DFT results

Within r²SCAN+rVV10, InAsO4 (#14) is found to have a density-of-states mass of the electrons of 0.30 mₑ, a density-of-states mass of the holes of 7.79 mₑ, an electrons' least distance to the next band, among the states near their edge of 2.89 eV, an electron mass in the lightest direction of 0.28 mₑ, an electron mass in the heaviest direction of 0.32 mₑ and a distance from the electrons' edge to the other spin's of 0.00 eV. Within HSE06, CaPbTe2 (#166) is found to have a calculated band gap of 2.04 eV. Within r²SCAN, Nb4WO13 (#1) is found to have an energy of formation of -2.73 eV per atom. The (0001) surface of Rh2WO6 (P-31m) was studied in PBEsol, where its surface energy equals 1.48 J/m². Within r²SCAN, CsPt4Ge4 (#87) is found to have a density of 10.78 g/cm³, an energy above competing phases of 26 meV/atom, a cohesive energy of 4.79 eV/atom and a states at Fermi level of 0.15 per eV per atom. Measurements on SeO2 (downeyite, P42/mbc) find a density of 4.161 g/cm³ (X-ray). Within vdW-DF-cx, SeO2 (Pna21) is found to have a density of 3.94 g/cm³ and an energy above competing phases of 38 meV/atom. Hf3N4 (#139) was studied in r²SCAN, where its net moment equals 0.00 μB per atom. Within r²SCAN+U, LiMg7Mo16O32 (#1) is found to have a largest atomic moment of 1.74 μB, a magnetisation of 0.02 T and a lead of parallel spins over the best other order of -201 meV per magnetic atom. Na17Li3H2(CH3)2(CN2)8 (#1) was studied in r²SCAN+rVV10, where its bulk modulus equals 40 GPa. Ca3MgSe4 (#65) was studied in r²SCAN+rVV10, where its energy of formation equals -2.09 eV per atom. SnGeClF3 (#198) was studied in r²SCAN+rVV10, where its density equals 4.22 g/cm³, its energy above competing phases equals 15 meV/atom and its cohesive energy equals 3.96 eV/atom. Within HSE06+D3, B35C2N35 (#25) is found to have a density of 2.32 g/cm³ and an energy above competing phases of 89 meV/atom.